DFT results

compound, space group, functional, remark, result
face-centered cubic Pd (100) grown on CrVO4-type InVO4 (011), -, r2SCAN+rVV10, -, shortest distance across 2.06 Å; interface dipole -0.571 eV
cubic Mg2Si (111) grown on trigonal La2O3 (0001), -, r2SCAN+rVV10, -, work of separation 0.964 J/m²; shortest distance across 2.01 Å; interface dipole 0.564 eV
tetragonal BaTiO3 (100) grown on rhombohedral CaGa2As2 (10-14), -, r2SCAN+rVV10, -, shortest distance across 2.08 Å
Au (111) bonded to HfO2 (111) (baddeleyite structure), -, r2SCAN+rVV10, -, spacing 2.11 Å
tetragonal AgGaS2 (101) grown on tetragonal TlInSe2 (211), -, r2SCAN+rVV10, -, work of separation 0.651 J/m²; shortest distance across 2.53 Å; interface dipole 0.00620 eV
"cubic CuI (110)/cubic Si (110) interface, coincidence cell 2", -, r2SCAN+rVV10 with HSE06 band edges, -, valence offset (film less substrate) -0.205 eV; conduction offset (film less substrate) 1.24 eV
monolayer α-In2Se3 (octahedral In down)/Ru (0001), -, r2SCAN+rVV10 with HSE06 band edges, "the sheet didn't stay whole; this method failed a lab check: a barrier's change between two contacts, against spectra", electron barrier -0.319 eV; hole barrier 1.86 eV
LaOI/WSi2N4 heterobilayer, -, r2SCAN+rVV10 with HSE06 band edges, -, electron barrier from the lower sheet into the upper 0.474 eV
tetragonal LiNi4Zn8, I4/mmm, r2SCAN, -, shear modulus 52 GPa; Young's modulus 134 GPa
Fe (110) bonded to N-terminated TaN (0001) (tungsten carbide structure), -, r2SCAN+rVV10, -, work of separation 4.89 J/m²; work of adhesion (at most twice the metal's surface energy) 4.89 J/m²; contact angle 43.8 degrees; spacing 1.53 Å
Fm-3m YP(100) on P-4m2 HgCdTe2(001) [zincblende (100)], -, r2SCAN+rVV10, -, shortest distance across 2.60 Å; interface dipole -0.615 eV
WSeS/PtTeSe heterobilayer, -, r2SCAN+rVV10, -, binding energy 16.1 meV/Å²; spacing 3.36 Å; interface dipole -0.0466 eV
monoclinic Bi2Se3O10 (100) grown on tetragonal CuInSe2 (101), -, r2SCAN+rVV10, -, work of separation 0.310 J/m²; shortest distance across 2.30 Å; interface dipole -0.290 eV
film of a-ZrO1.45N0.36 on 4H-SiC, -, r2SCAN with hybrid band edges, a learned potential made the glass; this method failed a lab check: barrier for electrons, electron barrier -0.127 eV
W (110) bonded to HfO2 (001) (tetragonal zirconia structure), -, r2SCAN+rVV10, -, spacing 1.71 Å
monoclinic As2Te3 (001)/cubic AlP (100) interface, -, r2SCAN+rVV10 with HSE06 band edges, -, valence offset (film less substrate) 1.02 eV; conduction offset (film less substrate) -0.581 eV
HfGe2 contact to Si (110), -, r2SCAN, -, interface energy 0.609 J/m²
Au (111) bonded to LaAlO3 (10−10) (rhombohedral perovskite type), -, r2SCAN+rVV10 with HSE06 band edges, -, electron barrier 2.43 eV
rhombohedral NaInS2 (10-14) grown on orthorhombic CaTiO3 (010), -, r2SCAN+rVV10, -, work of separation 1.25 J/m²; shortest distance across 2.29 Å; interface dipole 2.03 eV
I41/a CaWO4(001) on Cmcm Ca3VN3(100), -, r2SCAN+rVV10 with HSE06 band edges, -, valence offset (film less substrate) -4.68 eV; conduction offset (film less substrate) -1.01 eV
face-centered cubic Pt (100) grown on cubic RuS2 (100), -, r2SCAN+rVV10, this method failed a lab check: work of separation, work of separation 2.85 J/m²
3C-Ag (111) grown on trigonal BaMg2Sb2 (0001), -, r2SCAN+rVV10, this method failed a lab check: work of separation, work of separation 1.15 J/m²
tetragonal ZnP2 (001) grown on α-GaGeTe (0001), -, r2SCAN+rVV10, -, work of separation 0.275 J/m²; shortest distance across 3.12 Å; interface dipole 0.337 eV
face-centered cubic Pd (110) grown on orthorhombic Ba2ZnAs2 (010), -, r2SCAN+rVV10, -, shortest distance across 2.45 Å; interface dipole 2.76 eV